First-principles data

crystal & space group & observed & theory & a [Å] & lattice parameter c [Å] & calculated density [g/cm3] & average nearest-neighbor distance ⟨d$_{NN}$⟩ [Å] & shortest interatomic distance [Å] \\
\hline
V$_{2}$GaC & R$\bar{3}$m & V2GaC (P63/mmc): density = 6.39 g/cm³ (theoretical density from lattice parameters) & DFT-r2SCAN & 2.923 & 19.36 & 6.385 & 2.187 & 2.009 \\